- non-crystalline CaMgSi$_2$O$_6$, reaction Si-O + NH3 → Si-NH2 + H-O of one molecule with one Si-O bond, for cleavage of one 1.7 Å bond selected for a low transition-state energy, where the attacked Si has 5 O neighbors and the departing O has 2 Si neighbors, with an Si–O–Si angle of 126°: r2SCAN+rVV10 (remark: this method missed its lab check on reaction energies; a learned potential made the glass; other bonds change too; the search is unsure in glasses with a metal) Gibbs free energy of reaction at 25 °C with each gas at 1 bar 0.50 eV, Gibbs free energy of reaction at 400 °C with each gas at 1 bar 1.16 eV, Gibbs free energy of reaction at 900 °C with each gas at 1 bar 1.99 eV
- non-crystalline HfSiO$_4$, reaction Si-O + NH3 → Si-NH2 + H-O of one molecule with one Si-O bond, for cleavage of one 1.6 Å bond selected for a low transition-state energy, where the attacked Si has 4 O neighbors and the departing O has 2 Si neighbors, with an Si–O–Si angle of 130°: r2SCAN+rVV10 (remark: this method missed its lab check on reaction energies; a learned potential made the glass; the search is unsure in glasses with a metal; the attacked bond doesn't fully break) Gibbs free energy of reaction at 25 °C with each gas at 1 bar 0.09 eV, Gibbs free energy of reaction at 400 °C with each gas at 1 bar 0.70 eV, Gibbs free energy of reaction at 900 °C with each gas at 1 bar 1.47 eV
- non-crystalline ZnSnO$_3$, reaction Zn-O + NH3 → Zn-NH2 + H-O of one molecule with one Zn-O bond, attack on Zn with 4 O ligands, at one bond of length 1.92 Å selected for a low TS, leaving O attached to 2 Zn and 1 Sn at 123° and 125° relative to the bond: r2SCAN+rVV10 (remark: this method missed its lab check on reaction energies; a learned potential made the glass; other bonds change too; the search is unsure in glasses with a metal; the attacked bond doesn't fully break) Gibbs free energy of reaction at 25 °C with each gas at 1 bar 1.32 eV, Gibbs free energy of reaction at 400 °C with each gas at 1 bar 1.97 eV, Gibbs free energy of reaction at 900 °C with each gas at 1 bar 2.80 eV
- non-crystalline MgSiO$_3$, reaction Si-O + HBr → Si-Br + H-O of one molecule with one Si-O bond, attack on Si with 4 O ligands, at one bond of length 1.64 Å selected for a low TS, leaving O attached to 2 Si and 1 Mg at 124° and 130° relative to the bond: r2SCAN+rVV10 (remark: this method missed its lab check on reaction energies; a learned potential made the glass; other bonds change too; the search is unsure in glasses with a metal) Gibbs free energy of reaction at 25 °C with each gas at 1 bar 2.42 eV, Gibbs free energy of reaction at 400 °C with each gas at 1 bar 3.03 eV, Gibbs free energy of reaction at 900 °C with each gas at 1 bar 3.81 eV
- non-crystalline GeS$_2$, reaction S-S + CH3OH → S-OCH3 + H-S of one molecule with one S-S bond, representative site, S–S bond 2.05 Å, attacked S bound to 1 S and 1 Ge, leaving S bound to 1 S and 1 Ge at 93° to the bond: r2SCAN+rVV10 (remark: this method missed its lab check on reaction energies; a learned potential made the glass) Gibbs free energy of reaction at 25 °C with each gas at 1 bar 1.23 eV, Gibbs free energy of reaction at 400 °C with each gas at 1 bar 1.84 eV, Gibbs free energy of reaction at 900 °C with each gas at 1 bar 2.60 eV
- amorphous Ta3N5, reaction Ta-N + CH3OH → Ta-OCH3 + H-N of one molecule with one Ta-N bond, at one 1.98 Å bond picked for a low transition state, with the attacked Ta bonded to 5 N, and the leaving N to 3 Ta at angles of 95° and 159° to the bond: r2SCAN+rVV10 (remark: this method missed its lab check on reaction energies; a learned potential made the glass; the search is unsure in glasses with a metal; the attacked bond doesn't fully break) Gibbs free energy of reaction at 25 °C with each gas at 1 bar 1.20 eV, Gibbs free energy of reaction at 400 °C with each gas at 1 bar 1.95 eV, Gibbs free energy of reaction at 900 °C with each gas at 1 bar 2.91 eV
- amorphous Nb2O5, reaction Nb-O + CH3OH → Nb-OCH3 + H-O of one molecule with one Nb-O bond, at one 3.39 Å bond picked for a low transition state, with the attacked Nb bonded to 5 O, and the leaving O to 2 Nb at angles of 113° and 134° to the bond: r2SCAN+rVV10 (remark: this method missed its lab check on reaction energies; a learned potential made the glass; other bonds change too; the search is unsure in glasses with a metal; the attacked bond doesn't fully break; counted from a lower form of the glass) Gibbs free energy of reaction at 25 °C with each gas at 1 bar -0.07 eV, Gibbs free energy of reaction at 400 °C with each gas at 1 bar 0.66 eV, Gibbs free energy of reaction at 900 °C with each gas at 1 bar 1.59 eV
- Si$_{28}$B$_6$P$_4$O$_{75}$ glass (a borophosphosilicate with Si, B and P in the atomic proportions 14:3:2), reaction P-O + HCl → P-Cl + H-O of one molecule with one P-O bond, for cleavage of one typical 1.56 Å bond between the P under attack (bound to 4 O) and the departing O (bound to 1 P and 1 Si, bond angle 147°): r2SCAN+rVV10 (remark: this method missed its lab check on reaction energies; the glass is a bond-switching model) Gibbs free energy of reaction at 25 °C with each gas at 1 bar 0.98 eV, Gibbs free energy of reaction at 400 °C with each gas at 1 bar 1.56 eV, Gibbs free energy of reaction at 900 °C with each gas at 1 bar 2.28 eV
- amorphous carbon-doped silicon oxide (SiCOH) with a methyl/Si molar ratio of one third (represented by Si$_{30}$C$_{10}$O$_{55}$H$_{30}$), reaction Si-CH3 + HBr → Si-Br + CH4 of one molecule with one Si-CH3 bond, attack on Si bonded to 3 O and 1 C, cleaving one 1.84 Å bond to C that carries 3 H and 1 Si, at 111°, 111° and 111° to that bond, site chosen for low product energy: r2SCAN+rVV10 (remark: this method missed its lab check on reaction energies; the glass is a bond-switching model) Gibbs energy of reaction Δ$_r$G (25 °C, by-product as a free gas, all partial pressures 1 bar) -0.89 eV, Gibbs energy of reaction Δ$_r$G (400 °C, by-product as a free gas, all partial pressures 1 bar) -0.85 eV, Gibbs energy of reaction Δ$_r$G (900 °C, by-product as a free gas, all partial pressures 1 bar) -0.76 eV
- organosilicate glass (SiCOH) with 25% of its bridges as Si-CH$_2$-Si (Si$_{32}$C$_{16}$O$_{48}$H$_{32}$ model), reaction Si-C + HBr → Si-Br + H-C of one molecule with one Si-C bond, attack on Si bonded to 3 O and 1 C, cleaving one typical 1.84 Å bond to C that carries 2 H and 2 Si, at 110°, 110° and 110° to that bond: r2SCAN+rVV10 (remark: this method missed its lab check on reaction energies; the glass is a bond-switching model) Gibbs free energy of reaction at 25 °C with each gas at 1 bar 0.99 eV, Gibbs free energy of reaction at 400 °C with each gas at 1 bar 1.55 eV, Gibbs free energy of reaction at 900 °C with each gas at 1 bar 2.27 eV
- silicon-rich amorphous SiN:H network in which H makes up 13% of the atoms (Si$_{52}$N$_{56}$H$_{16}$ cell), reaction Si-H + HCl → Si-Cl + H2 of one molecule with one Si-H bond, one representative bond, length 1.48 Å, reacting Si center with 1 H and 3 N neighbors, departing H with 1 Si: r2SCAN+rVV10 (remark: this method missed its lab check on reaction energies; the glass is a bond-switching model) Gibbs energy of reaction Δ$_r$G (25 °C, by-product as a free gas, all partial pressures 1 bar) -0.82 eV, Gibbs energy of reaction Δ$_r$G (400 °C, by-product as a free gas, all partial pressures 1 bar) -0.73 eV, Gibbs energy of reaction Δ$_r$G (900 °C, by-product as a free gas, all partial pressures 1 bar) -0.63 eV
- methyl-terminated OSG (SiCOH) with Me/Si = 1.0 (Si$_{22}$C$_{22}$O$_{33}$H$_{66}$ cell), reaction Si-O + CH3OH → Si-OCH3 + H-O of one molecule with one Si-O bond, one bond chosen for product stability, 1.63 Å long, coordination 4 O at the attacked Si and 2 Si at the leaving O, angle at that O 128°: r2SCAN+rVV10 (remark: this method missed its lab check on reaction energies; the glass is a bond-switching model) Gibbs free energy of reaction at 25 °C with each gas at 1 bar 0.13 eV, Gibbs free energy of reaction at 400 °C with each gas at 1 bar 0.80 eV, Gibbs free energy of reaction at 900 °C with each gas at 1 bar 1.62 eV
- regular-density glassy SiO$_2$ (structure created by bond switching), reaction Si-O + H2 → Si-H + H-O of one molecule with one Si-O bond, for cleavage of one 1.64 Å bond selected for a low transition-state energy, where the attacked Si has 4 O neighbors and the departing O has 2 Si neighbors, with an Si–O–Si angle of 129°: r2SCAN+rVV10 (remark: this method missed its lab check on reaction energies; the glass is a bond-switching model) Gibbs free energy of reaction at 25 °C with each gas at 1 bar 1.68 eV, Gibbs free energy of reaction at 400 °C with each gas at 1 bar 2.13 eV, Gibbs free energy of reaction at 900 °C with each gas at 1 bar 2.72 eV
- amorphous HfAl2O5, reaction Al-O + HCl → Al-Cl + H-O of one molecule with one Al-O bond, at one 1.99 Å bond picked for a low transition state, with the attacked Al bonded to 5 O, and the leaving O to 2 Al and 1 Hf at angles of 86° and 130° to the bond: r2SCAN+rVV10 (remark: this method missed its lab check on reaction energies; a learned potential made the glass; other bonds change too; the search is unsure in glasses with a metal; the molecule falls apart with no barrier) Gibbs free energy of reaction at 25 °C with each gas at 1 bar 0.28 eV, Gibbs free energy of reaction at 400 °C with each gas at 1 bar 0.92 eV, Gibbs free energy of reaction at 900 °C with each gas at 1 bar 1.75 eV
- non-crystalline Si$_2$N$_2$O, reaction Si-N + H2S → Si-SH + H-N of one molecule with one Si-N bond, site picked for a low transition state and a low product: 1.87 Å bond, attacked Si coordinated by 1 O and 3 N, leaving N coordinated by 3 Si at 89°, 153° to the bond: r2SCAN+rVV10 (remark: this method missed its lab check on reaction energies; a learned potential made the glass) Gibbs free energy of reaction at 25 °C with each gas at 1 bar -0.06 eV, Gibbs free energy of reaction at 400 °C with each gas at 1 bar 0.62 eV, Gibbs free energy of reaction at 900 °C with each gas at 1 bar 1.48 eV
- amorphous Ga2O3, reaction Ga-O + HF → Ga-F + H-O of one molecule with one Ga-O bond, at one 1.84 Å bond picked for a low transition state, with the attacked Ga bonded to 4 O, and the leaving O to 3 Ga at angles of 94° and 118° to the bond: r2SCAN+rVV10 (remark: this method missed its lab check on reaction energies; a learned potential made the glass; other bonds change too; the search is unsure in glasses with a metal; the attacked bond doesn't fully break) Gibbs free energy of reaction at 25 °C with each gas at 1 bar -0.50 eV, Gibbs free energy of reaction at 400 °C with each gas at 1 bar 0.05 eV, Gibbs free energy of reaction at 900 °C with each gas at 1 bar 0.76 eV
- non-crystalline As$_2$Se$_3$, reaction As-As + HF → As-F + H-As of one molecule with one As-As bond, at one 2.57 Å bond picked for a low product, with the attacked As bonded to 2 Se and 1 As, and the leaving As to 2 Se and 1 As at angles of 97° and 98° to the bond: r2SCAN+rVV10 (remark: this method missed its lab check on reaction energies; a learned potential made the glass) Gibbs free energy of reaction at 25 °C with each gas at 1 bar 0.33 eV, Gibbs free energy of reaction at 400 °C with each gas at 1 bar 0.87 eV, Gibbs free energy of reaction at 900 °C with each gas at 1 bar 1.55 eV
- non-crystalline Hf$_2$Si$_2$O$_5$N$_2$, reaction Hf-N + H2 → Hf-H + H-N of one molecule with one Hf-N bond, for cleavage of one typical Hf–N bond of length 2.22 Å, Hf center bound to 3 O and 4 N, departing N bound to 4 Hf, angles at N of 94°, 112° and 113° to the bond: r2SCAN+rVV10 (remark: this method missed its lab check on reaction energies; a learned potential made the glass; other bonds change too; the search is unsure in glasses with a metal; the attacked bond doesn't fully break; includes a lasting rearrangement of the glass) Gibbs free energy of reaction at 25 °C with each gas at 1 bar 1.99 eV, Gibbs free energy of reaction at 400 °C with each gas at 1 bar 2.50 eV, Gibbs free energy of reaction at 900 °C with each gas at 1 bar 3.17 eV
- hydrogenated amorphous silicon carbide (SiC:H) with 42% H (modelled as Si40C44H60), reaction Si-Si + H2S → Si-SH + H-Si of one molecule with one Si-Si bond, at one 2.21 Å bond picked for a low transition state, with the attacked Si bonded to 1 H, 2 C and 1 Si, and the leaving Si to 3 C and 1 Si at angles of 88°, 100° and 115° to the bond: r2SCAN+rVV10 (remark: this method missed its lab check on reaction energies; the glass is a bond-switching model; other bonds change too; the attacked bond doesn't fully break) Gibbs free energy of reaction at 25 °C with each gas at 1 bar 1.54 eV, Gibbs free energy of reaction at 400 °C with each gas at 1 bar 2.16 eV, Gibbs free energy of reaction at 900 °C with each gas at 1 bar 2.94 eV
- non-crystalline La$_2$O$_3$, reaction La-O + H2O → La-OH + H-O of one molecule with one La-O bond, one reaction site selected for a low transition state, bond length 2.45 Å, 6 O on the attacked La, 4 La on the leaving O, angles to that bond at O of 91°, 102° and 152°: r2SCAN+rVV10 (remark: this method missed its lab check on reaction energies; a learned potential made the glass; other bonds change too; the search is unsure in glasses with a metal; the attacked bond doesn't fully break) Gibbs free energy of reaction at 25 °C with each gas at 1 bar -1.10 eV, Gibbs free energy of reaction at 400 °C with each gas at 1 bar -0.48 eV, Gibbs free energy of reaction at 900 °C with each gas at 1 bar 0.30 eV